Computed values

[r²SCAN] PbCdSi (P6_3/mmc, #194): density = 8.138 g/cm³, mean distance to the nearest neighbour = 2.963 Å, lattice constant a = 5.258 Å, lattice constant c = 5.926 Å, mean distance from the Cd site to its 14 nearest neighbours = 3.319 Å
[HSE06@PBE] Hf3N4 (I-43d), +2.4% biaxial strain in the (001) plane: computed smallest direct gap = 3.023 eV [experiment: unstrained Hf3N4 (cubic Th3P4 type, I-43d): band gap = 1.8 eV (nearly direct; spectroscopy combined with theory, soft X-ray spectroscopy)]
[HSEsol] Zn3MgSe4 (Cm, #8): computed band gap = 2.5 eV
[r²SCAN] Hf8Si7Ge (C2/m, #12): density of states within about 0.4 eV of the Fermi level = 0.415 states/eV per atom
[GGA-PBEsol] KTaO3 (Pm-3m), +0.8% biaxial strain in the (001) plane: computed band gap = 2.0 eV [experiment: unstrained KTaO3 (perovskite, Pm-3m): band gap = 3.5 eV]
[r²SCAN] AlIn3Sc2N6 (Pm, #6), -2% [100] uniaxial strain: computed smallest direct gap = 2.197 eV
[MACE-MPA-0 (machine-learned potential)] Si5C3Ge2 (R3m, #160): volume = 15 Å³/atom
[PBEsol+D3] CdHgTe2 (P3m1), -3% uniaxial strain along [11-20]: energy relative to the unstrained cell = 3.752 meV/atom, uniaxial stress, positive in tension = -1.236 GPa